Calculated properties

B3LYP-D4/C-PCM gives the transition state in the aqueous cleavage of the Sn-O bond of Sn(OH)2F-OSn(OH)3 (a cluster model of SnO2) by water (3 further explicit waters, in pure water, hydrolysis; at this point: Sn-O breaks) a Sn–O(leaving group) distance of 3.129 angstrom and an imaginary frequency magnitude of 62 cm^-1.
PBE0-D3(BJ) gives gaseous Sn(OiPr)4 a central-atom-to-ligand Sn-O distance of 1.952 angstrom, an IAO partial charge of the central Sn atom of 1.76 e and a Bader charge of the central Sn atom of 2.45 e.
B3LYP-D4/C-PCM predicts that the transition state in the aqueous cleavage of the Sn-O bond of Sn(OH)3-OSn(OH)3 (a cluster model of SnO2) by OH⁻ (1 further explicit water, etchant at 1 mol/L, hydrolysis; at this point: Sn-O breaks) has a Sn–O(leaving group) distance of 3.243 angstrom and an imaginary frequency magnitude of 62 cm^-1.
B3LYP-D4/C-PCM gives the intermediate in the aqueous cleavage of the Sn-O bond of Sn(OH)2F-OSn(OH)3 (a cluster model of SnO2) by F⁻ (3 further explicit waters, etchant at 1 mol/L, a path on which the metal first binds the new group; at this point: with the bond whole and a new group other than water on the metal) a Sn–O(leaving group) distance of 2.165 angstrom.
B3LYP-D4/C-PCM gives the first transition state in the aqueous cleavage of the Sn-O bond of Sn(CH3)(OH)2-OSn(OH)2CH3 (a cluster model of a tin-oxo resist) by two HF (3 further explicit waters, etchant at 1 mol/L, its parts already together, a path on which the metal first binds the new group; at this point: Sn-F forms) a Sn–O(leaving group) distance of 2.072 angstrom, an imaginary frequency magnitude of 54 cm^-1, a forming Sn–F bond distance of 3.094 angstrom and an attack angle relative to the bond to the leaving group of 84 deg.
B3LYP-D4/C-PCM gives Sn(OH)3-OSn(OH)3 (SnO2 cluster model) + F⁻ at TS1 of aqueous Sn-O bond cleavage (1 further explicit water, etchant at 1 mol/L, a path on which the metal first binds the new group; at this point: Sn-F forms and H transfer) a Sn–O(leaving group) distance of 1.958 angstrom, an imaginary frequency magnitude of 69 cm^-1, a forming Sn–F bond distance of 2.885 angstrom and an attack angle relative to the bond to the leaving group of 80 deg.
B3LYP-D4/C-PCM gives the second intermediate in the aqueous cleavage of the Sn-O bond of Sn(OH)3-OSi(OH)3 (a cluster model of a silicate of Sn) by HF2⁻ (3 further explicit waters, etchant at 1 mol/L, a path on which the metal first binds the new group; at this point: with the bond whole and a new group other than water on the metal) a Sn–O(leaving group) distance of 2.029 angstrom.
B3LYP-D4/C-PCM gives TS2 for Sn–O cleavage in Sn(OH)2F-OSn(OH)3 (SnO2 cluster model) by HF + H3O⁺ in water (3 further explicit waters, etchant at 1 mol/L, its parts already together, a path on which the metal first binds the new group; at this point: 2 H transfers) a Sn–O(leaving group) distance of 2.329 angstrom and an imaginary frequency magnitude of 427 cm^-1.
ωB97X-D3(BJ) gives gaseous Sn(OtBu)⁻ (triplet, anion of: (tert-butoxo)tin) a Sn–O distance of 2.092 angstrom.
B3LYP-D4/C-PCM gives the second transition state in the aqueous cleavage of the Sn-O bond of Sn(OH)3-OGa(OH)2(H2O) (a cluster model of an oxide of In, Ga, Zn or Sn, such as IGZO or ITO) by F⁻ (3 further explicit waters, etchant at 1 mol/L, a path on which the metal first binds the new group; at this point: Sn-O breaks) a Sn–O(leaving group) distance of 3.074 angstrom and an imaginary frequency magnitude of 89 cm^-1.
B3LYP-D4/C-PCM gives the third transition state in the aqueous cleavage of the Sn-O bond of Sn(OH)3-OGa(OH)2(H2O) (a cluster model of an oxide of In, Ga, Zn or Sn, such as IGZO or ITO) by HCl (3 further explicit waters, etchant at 1 mol/L, its parts already together, a path on which the metal first binds the new group; at this point: Sn-O breaks) a Sn–O(leaving group) distance of 3.359 angstrom and an imaginary frequency magnitude of 179 cm^-1.
ωB97X-D3(BJ) predicts that the gas-phase proton-transfer reaction SnCl2 + CH3OH → Sn(CH3O)Cl + HCl has a Sn–O internuclear separation for the new bond in the first-listed product of 1.95 angstrom, a Mayer bond order of the first product's new tin–oxygen bond of 0.97, a Hirshfeld atomic charge of tin in product 1 of 0.51 e, a newly formed H–Cl bond distance in product 2 of 1.28 angstrom and a Mayer bond order of the second product's new hydrogen–chlorine bond of 0.99.
B3LYP-D4/C-PCM predicts that the second transition structure along the aqueous reaction pathway for F⁻-mediated Sn–O scission in SnO2 modeled as a Sn(OH)3-OSn(OH)3 cluster (2 further explicit waters, etchant at 1 mol/L, a path on which the metal first binds the new group; at this point: Sn-O breaks) has a Sn–O(leaving group) distance of 3.277 angstrom and an imaginary frequency magnitude of 62 cm^-1.
B3LYP-D4/C-PCM predicts that the intermediate in the aqueous cleavage of the Sn-O bond of Sn(OH)3-OSn(OH)3 (a cluster model of SnO2) by acetic acid (3 further explicit waters, etchant at 1 mol/L, a path on which the metal first binds the new group; at this point: with the bond whole and a new group other than water on the metal) has a Sn–O(leaving group) distance of 2.097 angstrom.
B3LYP-D4/C-PCM gives the third transition state in the aqueous cleavage of the Sn-O bond of Sn(OH)2F-OSn(OH)3 (a cluster model of SnO2) by HF with H3O⁺ (3 further explicit waters, etchant at 1 mol/L, its parts already together, a path on which the metal first binds the new group; at this point: Sn-O breaks) a Sn–O(leaving group) distance of 2.914 angstrom and an imaginary frequency magnitude of 107 cm^-1.
B3LYP-D4/C-PCM predicts that the second transition state in the aqueous cleavage of the Sn-O bond of Sn(CH3)(OH)2-OSn(OH)2CH3 (a cluster model of a tin-oxo resist) by NH3 (3 further explicit waters, etchant at 1 mol/L, a path on which the metal first binds the new group; at this point: 2 H transfers) has a Sn–O(leaving group) distance of 2.158 angstrom and an imaginary frequency magnitude of 400 cm^-1.
B3LYP-D4/C-PCM gives the second transition state in the aqueous cleavage of the Sn-O bond of Sn(OH)3-OGa(OH)2(H2O) (a cluster model of an oxide of In, Ga, Zn or Sn, such as IGZO or ITO) by HF with H3O⁺ (3 further explicit waters, etchant at 1 mol/L, its parts already together, a path on which the metal first binds the new group; at this point: 2 H transfers) a Sn–O(leaving group) distance of 2.408 angstrom and an imaginary frequency magnitude of 638 cm^-1.
B3LYP-D4/C-PCM gives the second transition state in the aqueous cleavage of the Sn-O bond of Sn(CH3)(OH)2-OSn(OH)2CH3 (a cluster model of a tin-oxo resist) by two HF (3 further explicit waters, etchant at 1 mol/L, its parts already together, a path on which the metal first binds the new group; at this point: 2 H transfers) a Sn–O(leaving group) distance of 2.041 angstrom and an imaginary frequency magnitude of 674 cm^-1.
B3LYP-D4/C-PCM gives the intermediate formed during Sn–O scission of the SnO2 model cluster Sn(OH)3-OSn(OH)3 by aqueous HF (3 further explicit waters, etchant at 1 mol/L, a path on which the metal first binds the new group; at this point: with the bond whole and a new group other than water on the metal) a Sn–O(leaving group) distance of 2.154 angstrom, an internuclear separation R(Sn–F) of the new bond of 2.017 angstrom and an entering group–reaction centre–leaving group bond angle of 170 deg.
B3LYP-D4/C-PCM gives the first transition state in the aqueous cleavage of the Sn-O bond of Sn(CH3)(OH)2-OSn(OH)2CH3 (a cluster model of a tin-oxo resist) by HF2⁻ with NH4⁺ (3 further explicit waters, etchant at 1 mol/L, its parts already together, a path on which the metal first binds the new group; at this point: Sn-F forms) a Sn–O(leaving group) distance of 1.988 angstrom, an imaginary frequency magnitude of 60 cm^-1, a forming Sn–F bond distance of 3.221 angstrom and an attack angle relative to the bond to the leaving group of 84 deg.
B3LYP-D4/C-PCM predicts that the first intermediate in the aqueous cleavage of the Sn-O bond of Sn(CH3)(OH)2-OSn(OH)2CH3 (a cluster model of a tin-oxo resist) by HF2⁻ (3 further explicit waters, etchant at 1 mol/L, a path on which the metal first binds the new group; at this point: with the bond whole and a new group other than water on the metal) has a Sn–O(leaving group) distance of 1.990 angstrom, an internuclear separation R(Sn–F) of the new bond of 2.093 angstrom and an entering group–reaction centre–leaving group bond angle of 93 deg.
ωB97X-D3(BJ) predicts that gaseous Sn(OMe)2⁻ (doublet, anion of: dimethoxotin) has a centre-to-ligand Sn–O distance of 2.072 angstrom and an angle subtended at Sn by two O atoms of 94 deg.
B3LYP-D4/C-PCM predicts that the second intermediate in the aqueous cleavage of the Sn-O bond of Sn(OH)3-OSn(OH)2CH3 (a cluster model of a tin-oxo resist) by HF with H3O⁺ (3 further explicit waters, etchant at 1 mol/L, its parts already together, a path on which the metal first binds the new group; at this point: with the bond whole and a new group other than water on the metal) has a Sn–O(leaving group) distance of 2.211 angstrom, an internuclear separation R(Sn–F) of the new bond of 2.012 angstrom and an entering group–reaction centre–leaving group bond angle of 173 deg.
ωB97X-D3(BJ) gives gaseous SnOCl⁻ (singlet, anion of: chlorooxotin) a Sn–O distance of 1.851 angstrom, a Sn–Cl distance of 2.551 angstrom and a Cl–Sn–O interatomic angle of 105 deg.